Simulation summary

Q: What does r2SCAN+U give for Rb3Cr(OH)6 in R-3c?
A: The average Bader charge of Rb is 0.87 e, the average Bader charge of Cr is 1.89 e, the average Bader charge of O is -1.26 e and the average Bader charge of H is 0.51 e.

Task: estimate the r2SCAN result for WMnRh₂ in #123.
Answer: L* value 84, a* -1, CIE b* 1 and colour coordinate C* (CIELAB) 1

Q: What does r2SCAN give for Ta3Be2 in P4/mbm?
A: The average volume per atom is 14.1 Å^3/atom.

Task: estimate the r2SCAN+U result for KNa2BaFeTi3Si4O18 in P1.
Answer: mean Bader atomic volume of oxygen 15.6 Å3

Task: estimate the r2SCAN result for Sc4Ga3Al in Pmm2.
Answer: C11 97.2 GPa, C12 71.8 GPa, C13 49.3 GPa, C22 126 GPa, C23 41.7 GPa and C33 176 GPa

Q: What does r2SCAN give for Fe₃Rh₂Ir₃ in #47?
A: The DOS(EF) is 0.90 per eV per atom.

Q: What does r2SCAN give for LaCuSi₂ in #63?
A: The free-carrier plasma energy without interband screening is 3.46 eV, the smallest eigenvalue of the unscreened plasma frequency tensor is 2.37 eV, the lowest plasmon frequency is 14.74 eV, the Q_LSP (−ε′/ε″) at 633 nm is 0.08, the fraction of incident sunlight absorbed by an opaque specimen is 42 % and the VLT (10 nm film) is 24 %.

Q: What does r2SCAN shifted to the HSE06 gap give for RaLa₂FeS₅ in #140?
A: The n(0) is 3.02, the electronic dielectric constant is 9.15, the optical birefringence (λ → ∞) is 1.372, the birefringence (λ = 589 nm) is 2.111, the optical absorption edge at 1 μm⁻¹ (direct transitions only) is 1.58 eV and the calculated E_onset − Eg is 0.14 eV.

Task: estimate the r2SCAN result for Ba₂Zn₅Ge in #63.
Answer: occupation n_5p per Ba atom 6.0, occupied Ba 5p band centre relative to EF -13.45 eV, occupation n_3d per Zn atom 10, occupied Zn 3d band centre relative to EF -7.33 eV, occupation n_4s per Ge atom 1.8 and occupied Ge 4s band centre relative to EF -7.90 eV

Q: What does r2SCAN give for CaPtGeSi in #63?
A: The L* value is 68, the a* is 4, the CIE b* is -4 and the colour coordinate C* (CIELAB) is 6.

Q: What does r2SCAN give for Sr₂MgPt₄In₃ in #115?
A: The occupation n_5d per Pt atom is 9.2, the occupied Pt 5d band centre relative to EF is -3.07 eV, the occupation n_5s per In atom is 1.4, the occupied In 5s band centre relative to EF is -5.96 eV, the occupation n_5p per In atom is 2.4 and the occupied In 5p band centre relative to EF is -3.02 eV.

Q: What does r2SCAN give for LaCuOS in #129?
A: The valence-band separation Ev1 − Ev2 is 0.00 eV.